## Ge9O3N10 in P21/m
DFT-r2SCAN results
total magnetic moment per atom: 0.00 μB per atom

## C$_{3}$F in R$\bar{3}$m
rev-vdW-DF2 results
total magnetic moment per atom: 0.00 μB per atom